First-principles data

When KAgCu2Cl4 (I222) is calculated with r²SCAN+rVV10, the volumetric mass density is 3.70 g/cm3, the E_compound − E_competing phases is 33 meV atom⁻¹ and the cohesive energy Ec is 3.23 eV per atom.
We ran r²SCAN+rVV10 on ZnCN2 (Fdd2, no. 43) and found that its volumetric mass density is 3.42 g/cm3 and its cohesive energy Ec is 4.88 eV per atom.
When Li2SnTeI2 (I4/mmm, no. 139) is calculated with r²SCAN+rVV10, the volumetric mass density is 4.88 g/cm3, the E_compound − E_competing phases is 31 meV atom⁻¹ and the cohesive energy Ec is 2.99 eV per atom.
When FeRhPtCu (P4mm) is calculated with r2SCAN, the volumetric mass density is 12.95 g/cm3, the E_compound − E_competing phases is 25 meV atom⁻¹, the cohesive energy Ec is 5.14 eV per atom and the electronic density of states at the Fermi level N(EF) is 0.30 per eV per atom.
We ran r2SCAN on CrCm6O12 (R-3, no. 148) and found that its volumetric mass density is 10.73 g/cm3, its E_compound − E_competing phases is 61 meV atom⁻¹, its cohesive energy Ec is 6.32 eV per atom and its electronic density of states at the Fermi level N(EF) is 0.57 per eV per atom.
In the lab, NaBO2 (R-3c) shows a density of 2.5 g/cm³. We ran r2SCAN on NaBO2 (R-3c, no. 167) and found that its volumetric mass density is 2.54 g/cm3, its E_compound − E_competing phases is -27 meV atom⁻¹ and its cohesive energy Ec is 5.67 eV per atom.
When NaCr2F6 (Cccm, no. 66) is calculated with r²SCAN+U, the volumetric mass density is 3.07 g/cm3.
When CsAlTe2 (I-4m2, no. 119) is calculated with PBE, the volumetric mass density is 4.57 g/cm3, the E_compound − E_competing phases is 101 meV atom⁻¹ and the cohesive energy Ec is 3.00 eV per atom.
When Pd2GaBr7 (C2/m, no. 12) is calculated with r²SCAN+rVV10, the volumetric mass density is 4.62 g/cm3, the E_compound − E_competing phases is 36 meV atom⁻¹ and the cohesive energy Ec is 2.80 eV per atom.
When TaFe4Al8 (I4/mmm, no. 139) is calculated with r2SCAN, the volumetric mass density is 5.78 g/cm3, the E_compound − E_competing phases is 18 meV atom⁻¹, the cohesive energy Ec is 4.52 eV per atom and the electronic density of states at the Fermi level N(EF) is 0.42 per eV per atom.
When LiTi2Cl6 (R3, no. 146) is calculated with r²SCAN+U+rVV10, the volumetric mass density is 2.71 g/cm3.
Experimentally, Mg(OH)2 (P-3m1) has a density of 2.4 g/cm³ (293 K). We ran vdW-DF-cx on brucite Mg(OH)2 (P-3m1, no. 164) and found that its volumetric mass density is 2.41 g/cm3 and its E_compound − E_competing phases is -14 meV atom⁻¹.
We ran r2SCAN on MnRhIrGe (P4/nmm, no. 129) and found that its volumetric mass density is 12.64 g/cm3, its E_compound − E_competing phases is 59 meV atom⁻¹, its cohesive energy Ec is 5.37 eV per atom and its electronic density of states at the Fermi level N(EF) is 0.25 per eV per atom.
When Ag2NdO4 (I41/a) is calculated with PBE, the volumetric mass density is 7.32 g/cm3, the E_compound − E_competing phases is -18 meV atom⁻¹ and the electronic density of states at the Fermi level N(EF) is 0.57 per eV per atom.
We ran r²SCAN+rVV10 on KSbTe2 (I4/mcm, no. 140) and found that its volumetric mass density is 4.89 g/cm3, its cohesive energy Ec is 2.69 eV per atom and its electronic density of states at the Fermi level N(EF) is 0.054 per eV per atom.
We ran r2SCAN on Li3Ru2ZnP3 (P4/nmm) (no spin) and found that its volumetric mass density is 4.56 g/cm3, its cohesive energy Ec is 3.92 eV per atom and its electronic density of states at the Fermi level N(EF) is 0.169 per eV per atom.
We ran r2SCAN on BaRh4Ge4 (I422, no. 97) (no spin) and found that its volumetric mass density is 8.15 g/cm3, its cohesive energy Ec is 4.90 eV per atom and its electronic density of states at the Fermi level N(EF) is 0.439 per eV per atom.
When Mg13TlPb5 (P3m1, no. 156) is calculated with PBEsol, the volumetric mass density is 5.27 g/cm3 and the electronic density of states at the Fermi level N(EF) is 0.22 per eV per atom.
When MgTi2B2N2 (R-3m, no. 166) is calculated with PBE, the volumetric mass density is 4.28 g/cm3, the cohesive energy Ec is 6.15 eV per atom and the electronic density of states at the Fermi level N(EF) is 0.23 per eV per atom.
We ran r²SCAN+D4 on Pt5C2O2Cl10 (P-1, no. 2) and found that its volumetric mass density is 5.39 g/cm3 and its E_compound − E_competing phases is 52 meV atom⁻¹.
When Sc6ZnGa (P-6m2, no. 187) is calculated with r2SCAN, the volumetric mass density is 3.97 g/cm3, the E_compound − E_competing phases is 47 meV atom⁻¹, the cohesive energy Ec is 3.82 eV per atom and the electronic density of states at the Fermi level N(EF) is 0.83 per eV per atom.
As measured, CuBr (F-43m) has a density of 5.05 g/cm³. When CuBr (P42/m, no. 84) is calculated with PBE+D3, the volumetric mass density is 5.31 g/cm3.
When KHSO4 (Pbca) is measured, the density is 2.35 g/cm³ (293 K). We ran r2SCAN on KHSO4 (P212121, no. 19) and found that its volumetric mass density is 2.37 g/cm3, its E_compound − E_competing phases is 5 meV atom⁻¹ and its cohesive energy Ec is 4.16 eV per atom.
We ran HSEsol on Rb2AgPtBr6 (I4/mmm, no. 139) and found that its volumetric mass density is 5.35 g/cm3.